We ran B1WC on cubic Cs3SO4H (No. 215) and found that its computed energy gap is 3.97 eV. We ran DFT-HSE06 on monoclinic Sr2CAs2ClBr (No. 8) and found that its computed energy gap is 1.85 eV. When orthorhombic ordered Hf1.5Ti0.5Pb (No. 42) is calculated with DFT-HSE06, the computed energy gap is 0.00 eV. We ran DFT-r2SCAN on Be5CdTe6 (P31m) and found that its computed energy gap is 2.39 eV.